We ran DFT-r2SCAN on Ag on Zr's site in ZrO2 (space group Pca21) (remark: the spin is unsure) and found that its number of unpaired electrons in the +1 charge state is 0.0, its number of unpaired electrons in the 0 charge state is 1, its number of unpaired electrons in the -1 charge state is 0.0, its number of unpaired electrons in the -2 charge state is 1, its number of unpaired electrons in the -3 charge state is 0.0 and its local magnetic moment on the Ag atom in charge state 0, within its PAW sphere is 0.22 μ_B.

When the asymmetric Σ3 [1-10] tilt boundary with (55-1) and (117) boundary planes in IrAl with the CsCl structure is calculated with DFT-r2SCAN (remark: not checked against measurements), the work of separation of the perfect crystal along the grain boundary planes is 5.07 J m⁻².

When C6* chain scission to CCCC* and C2* on Rh(111) (chain-C6: a chain of bare carbon atoms) is calculated with harmonic transition-state theory on r2SCAN+rVV10//rev-vdW-DF2 (remark: the same calculation in rev-vdW-DF2 missed its lab check on barriers; the slab's lower magnetic state isn't used), the decadic logarithm of the forward rate coefficient in s⁻¹ at 200 °C is -4.7, the decadic logarithm of the forward rate coefficient in s⁻¹ at 300 °C is -1.7, the decadic logarithm of the forward rate coefficient in s⁻¹ at 400 °C is 0.4 and the common logarithm of the rate constant of the back reaction in s⁻¹ per site, at 300 °C and unit coverages is 0.4.

We ran harmonic transition-state theory on RPBE//rev-vdW-DF2 on the reaction Al(CH3CH(CH3)O)(CH3)2* → Al(CH3)2* + CH3CH(CH3)O* on Al-terminated γ-TiAl(110) and found that its decadic logarithm of the forward rate coefficient in s⁻¹ at 200 °C is 6.0, its decadic logarithm of the forward rate coefficient in s⁻¹ at 300 °C is 7.3, its decadic logarithm of the forward rate coefficient in s⁻¹ at 400 °C is 8.3, its common logarithm of the rate constant of the back reaction in s⁻¹ per site, at 300 °C and unit coverages is 9.2 and its log10 of the reactive sticking coefficient at 300 °C is -6.2.

When the gas-phase dissociation RhMe(CO)3⁻ → RhMe(CO)2⁻ + CO is calculated with ωB97M-V//ωB97X-D3(BJ) (remark: not checked against measurements), the 0 K dissociation energy is 1.02 eV.

When the gas-phase dissociation GeBr3I → GeBr3 + I is calculated with PBE0-D3(BJ)//ωB97X-D3(BJ) (remark: not checked against measurements), the dissociation energy at 0 K is 2.40 eV.

We ran PBE0-D3(BJ)//ωB97X-D3(BJ) on the gas-phase dissociative ionization e⁻ + Ta(OMe)3 → Ta(OMe)2⁺ + OCH3 + 2 e⁻ (remark: not checked against measurements; a ground state's spin is unsure) and found that its thermodynamic threshold energy at 0 K is 11.09 eV.

We ran r2SCAN+rVV10 on a freestanding (110)-oriented tetragonal HfO2 (P42/nmc) thin film with a thickness of 8 cation layers (indexed on a 3.6 × 3.6 × 5.2 Å cell, with 2 × (O replaced by 2 F) on each face per 26 Å² cell) (remark: not checked against measurements; it may have no barrier to the lower form; only metastable) and found that its d_1,2 (cation layers numbered from the higher-E_vac surface) is 2.690 Å, its d_2,3 (cation layers numbered from the higher-E_vac surface) is 2.361 Å, its d_3,4 (cation layers numbered from the higher-E_vac surface) is 2.680 Å, its d_4,5 (cation layers numbered from the higher-E_vac surface) is 2.459 Å, its d_5,6 (cation layers numbered from the higher-E_vac surface) is 2.533 Å and its d_6,7 (cation layers numbered from the higher-E_vac surface) is 2.474 Å.

When cyclo[CH2CH2CH2CH2CH2CH2](ads) on Si-terminated MoSi2(10-11) (hexagonal phase) is calculated with optB88-vdW//rev-vdW-DF2 (remark: the same calculation in rev-vdW-DF2 missed its lab check), the adsorption energy E_ads (negative = bound) is -0.59 eV and the formation energy referenced to gas-phase CH4 and H2 is 3.24 eV.

When the gas-phase dissociative electron attachment e⁻ + W(OH)3 → W(OH)2⁻ + OH is calculated with PBE0-D3(BJ)//ωB97X-D3(BJ) (remark: not checked against measurements; a ground state's spin is unsure), the thermodynamic threshold energy at 0 K is 3.92 eV.

When an O atom (bonded to 1 In and 2 Ga at 1.87 to 2.33 Å) in amorphous In-Ga-Zn oxide (In:Ga:Zn = 2:2:1) (defect-free, quenched sample 3) is calculated with r2SCAN with semicore states (remark: such values missed their lab check; a learned potential made the glass), the nuclear quadrupole coupling constant C_Q of ¹⁷O is 3.79 MHz.

When the electron-induced loss of a singly charged chlorine cation from gas-phase NCl2 leaving neutral NCl and 2 free electrons is calculated with r2SCAN-D4//ωB97X-D3(BJ) (remark: not checked against measurements), the thermodynamic threshold energy at 0 K is 15.01 eV.

We ran LC-ωPBE-D3(BJ)/SMD//B3LYP-D4 on the oxidation of the Ge–Ge bond in the germanium cluster model GeH(GeH3)(OH)–GeH3 by HO2⁻ in aqueous solution (3 further explicit waters, etchant at 1 mol/L, one-step oxidation) (remark: this method missed its lab check; ωB97M-V's barriers for Ge and SiGe are far above those from measured etch rates) and found that its largest free energy barrier at 25 °C measured from the reactants or any preceding minimum is 110.1 kJ mol⁻¹ and its log10 of the Eyring rate constant per bond (s⁻¹) at 25 °C and 1 M etchant is -6.5.

When the reaction cyclo[CH2CH2CH2CH2CH2CH2CHCH]* → cyclo[CH2CH2CH2CHCH2CH2CHCH]* + H* on Al-terminated θ-CuAl2(001) is calculated with harmonic transition-state theory on rev-vdW-DF2 (remark: this method missed its lab check on barriers), the decadic logarithm of the forward rate coefficient in s⁻¹ at 200 °C is -6.0, the decadic logarithm of the forward rate coefficient in s⁻¹ at 300 °C is -2.8, the decadic logarithm of the forward rate coefficient in s⁻¹ at 400 °C is -0.5, the common logarithm of the rate constant of the back reaction in s⁻¹ per site, at 300 °C and unit coverages is 0.9 and the log10 of the reactive sticking coefficient at 300 °C is -10.6.

When a Si adatom on Cu(100) is calculated with r2SCAN+rVV10 (remark: this method missed its lab check on barriers), the minimum activation energy for surface diffusion by hopping is 0.956 eV and the barrier for replacement of a surface-layer atom by the adatom (exchange process) is 0.657 eV.

When a hexagonal wurtzite AlN(0001) slab between the O-terminated (101) surfaces of two IrO2 electrodes shorted together (8 cation planes thick, rutile IrO2 strained to fit the film, single domain) is calculated with PBEsol with a finer k-mesh on r2SCAN+rVV10 geometries (remark: the same calculation in r2SCAN+rVV10 missed its lab check; an electrode reconstructed; an interface reacted; includes any change in the interface's bonding), the electron barrier change ΔΦ_n upon polarization switching (away from the electrode minus toward it) is 0.33 eV.

When the gas-phase dissociation SiMeCl⁻ → SiMe⁻ + Cl is calculated with ωB97M-V//ωB97X-D3(BJ) (remark: not checked against measurements), the 0 K dissociation energy is 4.66 eV.

We ran ωB97M-V//ωB97X-D3(BJ) on an intermediate of the gas-phase reaction Al(CH3CH(CH3)O)(CH3)2 + HOSiH2OSiH2OH → Al(OSiH2OSiH2OH)(CH3CH(CH3)O)(CH3) + CH4 (singlet, whose only reacting bonds are the old H-O and the new Al-O and the new H-C; path: direct proton transfer from the second OH; second reactant: a molecular model of a pair of neighbouring silanols; surface modeled: silica) (remark: not checked against measurements) and found that its enthalpy relative to the separated reactants at 298 K is -237.6 kJ mol⁻¹.

We ran DFT-PBEsol on L12 Rh3Zr (space group Pm-3m, cubic) (r2SCAN structure) and found that its ρλ at constant λ is 7.18 ×10⁻¹⁶ Ω m².

When gaseous W(NH2)2(CO)5 is calculated with ωB97X-D3(BJ) (remark: a species has a lower, rearranged form), the magnitude of the dipole moment is 0.97 D.

We ran B2GP-PLYP-D3(BJ)//ωB97X-D3(BJ) on the gas-phase dissociative electron attachment e⁻ + Cu(acac)(CO) → Cu(CO) + acac⁻ (acac: acetylacetonato) (remark: not checked against measurements) and found that its thermodynamic threshold energy at 0 K is 1.99 eV.

We ran DFT-r2SCAN on wurtzite AlN alloyed with Zn and Hf at 8.33% and 8.33% of the cation sites, respectively (stress-free, one quasi-random Al40Zn4Hf4N48 cell, single domain) (remark: the same calculation in r2SCAN+rVV10 missed its lab check) and found that its d33 is 7.3 pm/V, its d31 is -2.9 pm/V, its d15 is -2.7 pm/V and its d33,f (clamped film, along c) is 5.24 pm/V.

When a Sb_{C} center in cubic diamond (carbon) (in its lowest form at each charge) is calculated with DFT-HSE06, the isotropic elastic dipole in charge state +1 with the Fermi level at the VBM (positive for lattice expansion) is 48.9 eV.

We ran DFT-r2SCAN on a Fe_{i} center in HZO (HfZrO4) (space group Pc, monoclinic) (an ordered alloy, in the lowest form on its migration path) (remark: a rival form or path lies close; not checked against measurements) and found that its relaxation volume in charge state +3 with the Fermi level at the valence band maximum is 16.1 Å³ and its relaxation volume in charge state +3 with the Fermi level at the conduction band minimum is 22.3 Å³.

When the reaction Ru(acac)* → Ru(CH3C(O)CHC(CH2)O)* + H* on Ru(10-11) (acac: acetylacetonate) is calculated with r2SCAN+rVV10//rev-vdW-DF2 (remark: the same calculation in rev-vdW-DF2 missed its lab check; close to its periodic image, so may depend on the cell's size; the barrier may be too low, as DFT didn't follow the whole path), the transition-state energy relative to the adsorbed reactant is 0.31 eV.

We ran r2SCAN+rVV10 on the etch step (*N)2SiF2 + H2O(g) → (*N)SiF2(OH) + *NH (H2O breaking the Si-N back bond; once the site has reacted with 1 HF) on non-crystalline Si3N4 with surface concentrations [NH2] = 4.3 nm⁻² and [NH] = 4.3 nm⁻² (at the Si that starts bonded to F at 1.59, F at 1.60, N at 1.72 and N at 1.73 Å, whose 1.72 Å bond breaks, 1.16 nm² cell) (remark: its edge-sharing tetrahedra may be unusually reactive; one patch of a glass that a learned potential made; one site of one small amorphous model; the surface is metastable, as it has a lower form) and found that its change in outward dipole moment per cell from the initial surface to the adsorbed products is -0.15 e Å.

When an O atom (neighbours Zn at 1.91 Å (which has 4 O), Zn at 2.06 Å (5 O), In at 2.09 Å (5 O), In at 2.28 Å (6 O)) in a-InGaZnO4 (defect-free, quenched sample 6, 1 eV broadening, energy scale calibrated to ZnO's measured peak) is calculated with r2SCAN with half a core hole (remark: such values missed their lab check; a learned potential made the glass), the O K-edge absorption onset at a cross section of 0.25 Mb is 531.46 eV, the center of mass of the O K-edge XAS spectrum between 528 and 548 eV is 538.96 eV, the O K-edge NEXAFS peak position (1st of 5) is 533.9 eV, the photon energy of O K-edge absorption peak 2 of 5 is 536.2 eV, the energy of the 3rd of 5 absorption maxima at the oxygen K edge is 538.1 eV and the O K-edge NEXAFS peak position (4th of 5) is 541.2 eV.

We ran DFT-r2SCAN on a Ta_{i} center in c-boron nitride (remark: the spin is unsure; a lower state may be missing; the guest may have taken a host atom's site) and found that its number of unpaired electrons in the +5 charge state is 0.0, its number of unpaired electrons in the +4 charge state is 1 and its local magnetic moment on the Ta atom in charge state +4, within its PAW sphere is 0.70 μ_B.

When MoOF4 adsorbed on a full inhibitor layer of bis(dimethylamino)dimethylsilane (bound by SiMe2(NMe2)2 → SiC6H17N2* + ½ H2; 2.0 per nm²), less one molecule per cell, on bare molybdenum(110) (1.54 nm² cell) is calculated with r2SCAN+rVV10 (remark: not checked against measurements), the energy change on adsorption of the intact molecule (negative if bound) is -4.54 eV.

When titanium mononitride (TiN) (space group Fm-3m, cubic) is calculated with PBEsol on rescaled r2SCAN geometries (remark: not checked against measurements), the bulk ballistic G/A along [001] (T = 300 K) is 1.13 ×10¹⁵ S/m².

We ran DFT (LDA) on polar orthorhombic (Pca21) Hf0.5Zr0.5O2 with Lu on 6.25% of the cation sites and compensating vacancies on 1.56% of the O sites (stress-free, one quasi-random Hf15Zr15Lu2O63 cell, lowest unconstrained path found for polarization reversal in 32 formula units) (remark: not checked against measurements) and found that its switching barrier E_b is 34.9 meV per formula unit.

We ran RPBE on r2SCAN+rVV10 geometries on one Pb atom on free-standing monolayer 1H-MoS2 with a vacancy of one Mo and three of its S neighbours (cut from the upper face) (remark: the same calculation in r2SCAN+rVV10 missed its lab check) and found that its E_sheet + E_free atom − E_sheet+atom at the most stable site is 2.55 eV, its ΔE_TS for atom permeation, referenced to the gas-phase atom is -0.77 eV, its energy of the most strongly bound site measured from the adatom state on the pristine sheet is -1.95 eV and its energy difference between the penetration transition state and an adatom on the pristine sheet, positive if the transition state is higher is -0.18 eV.